Al2 C3 N1 O2 Ti8 [Cm] was studied in HSEsol (remark: doubtful: it includes the strain energy of another functional's geometry), where its excess enthalpy over a mechanical mixture of P-6m2 Ti4AlC2O and P-6m2 Ti4AlN2O equals -18.71 meV/atom.